Simulation summary

## (H3O)Cl·5H2O (Pbcm)
r²SCAN+rVV10 results
distance to the next valence band: 0.00 eV